At the Stillinger-Weber (force field) level, Cd3Zn2STe4 (R3m) shows a frequency of the lowest Γ-point optical mode (negative values denote imaginary frequencies) of 32.84 1/cm.
At the PET-OMAD-S (machine-learned potential) level, InHCl (I4/mmm) (at 4 GPa) shows a frequency of the lowest Γ-point optical mode (negative values denote imaginary frequencies) of 38.61 1/cm.
According to GGA-PBEsol, cubic Sr2Cu (Fm-3m, no. 225) has a frequency of the lowest Γ-point optical mode (negative values denote imaginary frequencies) of 106.0 1/cm.
At the LDA level, β-GaS (P63/mmc, no. 194) (+3% [11-20] uniaxial strain) shows a frequency of the lowest Γ-point optical mode (negative values denote imaginary frequencies) of 24.85 1/cm.
At the HSE06 level, rhombohedral BaGeF6 (R-3, no. 148) shows a frequency of the lowest Γ-point optical mode (negative values denote imaginary frequencies) of 64.07 1/cm.
At the PET-OMat-S (machine-learned potential) level, orthorhombic Al6ZrSn (Amm2, no. 38) shows a frequency of the lowest Γ-point optical mode (negative values denote imaginary frequencies) of 53.59 1/cm.
According to rVV10, InSiTe2S (C2) has a frequency of the lowest Γ-point optical mode (negative values denote imaginary frequencies) of 30.77 1/cm.
At the PET-OMat-S (machine-learned potential) level, AlBP2 (P3m1) shows a frequency of the lowest Γ-point optical mode (negative values denote imaginary frequencies) of 79.82 1/cm.